Q: What does DFT (r2SCAN) give for CdHgSe2 (R3m)?
A: The lowest optical-branch frequency at the BZ center (negative for an imaginary mode) is 24.39 1/cm.

Q: What does PET-OMat-S (machine-learned potential) give for Ta3Ni4 (R-3)?
A: The lowest optical-branch frequency at the BZ center (negative for an imaginary mode) is -41.89 1/cm.

Q: What does DFT-LDA give for Al2In2N3P (Pmm2)?
A: The DOS within ~0.2 eV of EF is 0.082 states/eV per atom.

Q: What does DFT (PBEsol) give for Ni2Pd (Immm) (remark: without LO-TO splitting)?
A: The ω_max(Γ) is 241 1/cm.

Task: estimate the rev-vdW-DF2 result for MoReTe4 (P-6m2).
Answer: lattice parameter a 3.594 angstrom, c lattice constant 13.71 angstrom, crystal density 8.583 g/cm³ and avg. NN distance rNN 2.718 angstrom

Q: What does rev-vdW-DF2 give for AlInN4Sc2 (Imma) (62% unlike-species pairs, Imma ordering) (remark: doubtful: it includes the strain energy of another functional's geometry)?
A: The formation energy per atom is -1.27 eV per atom.

Task: estimate the DFT (PBE) result for Mn2NiSe4 (Fd-3m) (uniaxial strain ε = -1.5% along [001]) (remark: doubtful).
Answer: crystal density 5.958 g/cm³, avg. NN distance rNN 2.368 angstrom, min. Mn–1NN distance 2.502 angstrom, longest Mn bond length in the first coordination shell 2.519 angstrom and mean strain normal to the load axis 0.430 %

Q: What does DFT-LDA give for Al2AsP (P3m1) (uniaxial strain ε = +3% along [0001])?
A: The calculated Eg is 1.02 eV.